First-principles data

Within ωB97X-D3(BJ), the gas-phase insertion Al(CH3CH(CH3)O)(CH3)2 + GeH2 → Al(CH3CH(CH3)O)(GeH2CH3)(CH3) is found to have a length of the reacting Al–C bond in the first reactant of 1.95 Å, a Mayer bond order in reactant 1 of the Al–C bond involved in the reaction of 1.08 and a Hirshfeld partial charge on the Al atom of the first reactant of 0.61 e.

the metathesis reaction Al(C2H5)(CH3)Cl + Zn(C2H5)2 → Al(C2H5)2Cl + Zn(C2H5)(CH3) in the gas phase was studied in ωB97X-D3(BJ), where its d(Al–C) of the new bond in the first product equals 1.95 Å, its Mayer bond order (MBO) of the newly formed Al–C bond in the first product equals 1.06, its Al Hirshfeld charge (first product) equals 0.56 e, its newly formed Zn–C bond distance in product 2 equals 1.94 Å, its MBO of the newly formed Zn–C bond in product 2 equals 1.01 and its Hirshfeld (stockholder) charge on the second product's Zn atom equals 0.48 e.